Computed values

## YCuO3 [R-3c], +0.8% biaxial strain in the (0001) plane
HSE06 results
volume: 10.7 Å³/atom